Computed values

formula & symmetry & method & result \\
\hline
triclinic Pr17Dy6ScO36 & #1 & r2SCAN & formation energy from the elements -3.66 eV atom⁻¹ \\
rhombohedral K4Au7Ge2 (01-15) surface & #166 & r2SCAN & surface energy σ 0.47 J/m^2 \\